Within r2SCAN, KTa3O5F6 (P-6) is found to have an electronic permittivity of 2.78, a lowest optical vibration at Γ of 31 cm⁻¹, a highest vibration at Γ, with the longitudinal shift of 941 cm⁻¹ and a mean frequency of the polar vibrations of 86 cm⁻¹.
InMgSc2 (Fm-3m) was studied in r2SCAN, where its largest atomic moment equals 0.24 μB, its magnetisation equals 0.00 T, its size of the spin polarisation at Fermi level equals 0.0 % and its lead of parallel spins over the best other order equals -6 meV per magnetic atom.
GeSbTe (P-3m1) was studied in r²SCAN+rVV10, where its net moment equals 0.00 μB/atom.
Tl2CuMg3Sr3 (P-62m) was studied in r2SCAN, where its density equals 5.09 g/cm³, its energy above competing phases equals 62 meV/atom, its cohesive energy equals 2.31 eV/atom and its states at Fermi level equals 0.65 per eV per atom.